| compound | space group | functional | result |
|---|---|---|---|
| cubic CsC10 | Im-3 | DFT-r2SCAN | cesium 5p occupation number per atom 6.0; occupied Cs 5p band centre relative to the VBM -9.92 eV; carbon 2p occupation number per atom 2.9; occupied C 2p band centre relative to the VBM -6.81 eV |
| La2Zn3Si | Fmmm | DFT-r2SCAN | silicon 3p occupation number per atom 3.5; centre of gravity of the occupied Si 3p states with respect to the Fermi energy -2.21 eV |
| monoclinic Ho2LaNa3Te6 | C2/m | r²SCAN+rVV10 | lanthanum 5d occupation number per atom 1.9; lanthanum 4f occupation number per atom 0.2; occupied La 4f band centre relative to the VBM -1.01 eV; holmium 5d occupation number per atom 1.8; tellurium 5s occupation number per atom 1.7; occupied Te 5s band centre relative to the VBM -10.11 eV |
| orthorhombic SnPd5 | Cmme | DFT-r2SCAN | palladium 4d occupation number per atom 9.4; centre of gravity of the occupied Pd 4d states with respect to the Fermi energy -2.57 eV; tin 5s occupation number per atom 1.3; centre of gravity of the occupied Sn 5s states with respect to the Fermi energy -8.11 eV; tin 5p occupation number per atom 2.5; centre of gravity of the occupied Sn 5p states with respect to the Fermi energy -4.13 eV |
| tetragonal GaFe5P | P4/mmm | DFT-r2SCAN | iron 3d occupation number per atom 6.8; centre of gravity of the occupied Fe 3d states with respect to the Fermi energy -2.84 eV; gallium 4s occupation number per atom 1.3; centre of gravity of the occupied Ga 4s states with respect to the Fermi energy -7.98 eV; gallium 4p occupation number per atom 2.8; centre of gravity of the occupied Ga 4p states with respect to the Fermi energy -4.06 eV |
| rhombohedral Zr3NpN6 | R-3 | DFT-r2SCAN | neptunium 6d occupation number per atom 1.8; occupied Np 6d band centre relative to the VBM -3.68 eV; neptunium 5f occupation number per atom 3.8; occupied Np 5f band centre relative to the VBM -1.39 eV; zirconium 4d occupation number per atom 2.0; occupied Zr 4d band centre relative to the VBM -3.06 eV |
| monoclinic Al13In3S21 | Cm | DFT-r2SCAN | indium 5s occupation number per atom 1.9; occupied In 5s band centre relative to the VBM -2.03 eV; indium 5p occupation number per atom 0.8; aluminum 3p occupation number per atom 1.6; sulfur 3p occupation number per atom 4.7; occupied S 3p band centre relative to the VBM -2.61 eV |
| MgGa8 | I4/mmm | DFT-r2SCAN | gallium 4s occupation number per atom 1.3; centre of gravity of the occupied Ga 4s states with respect to the Fermi energy -5.32 eV; gallium 4p occupation number per atom 1.9; centre of gravity of the occupied Ga 4p states with respect to the Fermi energy -4.31 eV |